Computed values

Calculations on La2SeCl2 (R-3m) with r²SCAN+rVV10 yield a mean interband ε2 from 800 to 2500 nm of 2.7.
With r2SCAN, we obtain for Ti₂PdCu₂ (P4/nmm, No. 129) a mean interband ε2 from 800 to 2500 nm of 33.
With r2SCAN, we obtain for Hf₅C₄N (Immm, No. 71) a mean interband ε2 from 800 to 2500 nm of 9.6.
With r2SCAN, we obtain for CaLaRhPt (Amm2, No. 38) a mean interband ε2 from 800 to 2500 nm of 34.